According to DD-RSH-CAM, Au₂AsPO₈ in #5 (+1.2% uniaxial strain along [010]) has a theoretical lowest direct bandgap of 5.411 eV.